Co [P6₃/mmc], brittle cleavage along a (0001) sheet of Be solutes occupying Co lattice sites, 4.78 Be atoms/nm² (1 per 4 primitive surface cells), charge-neutral supercell, cleaved between atomic layers 1.98 Å apart | GGA-PBEsol (remark: this method missed its lab check) | change in relaxed work of separation per Be atom (bulk-to-surface segregation energy, negative if embrittling): -0.16 eV | relative change in relaxed work of separation with respect to the pure crystal: -2.3 %
Ru [P6₃/mmc], brittle cleavage along a (0001) sheet of Be solutes occupying Ru lattice sites, 3.95 Be atoms/nm² (1 per 4 primitive surface cells), charge-neutral supercell, cleaved between atomic layers 2.13 Å apart | r2SCAN+rVV10 on r2SCAN geometries (remark: the same calculation in r2SCAN missed its lab check) | change in relaxed work of separation per Be atom (bulk-to-surface segregation energy, negative if embrittling): -0.87 eV | relative change in relaxed work of separation with respect to the pure crystal: -8.5 %